[r²SCAN] interstitial Ga atom in amorphous hydrogenated silicon carbonitride, a-SiCN:H, containing 21 at.% H, for q = 0, averaged over cells with only the lowest-energy site of each counted (remark: this method missed its lab check; the glass is a bond-switching model; the guest binds to a flaw of the glass in some cells): distance from Ga to its nearest atom = 1.98 Å
[r²SCAN] added gallium atom in amorphous SiO2 of normal density made by bond switching, for q = +2, averaged over cells with only the lowest-energy site of each counted (remark: this method missed its lab check; the glass is a bond-switching model): distance from Ga to its nearest atom = 1.98 Å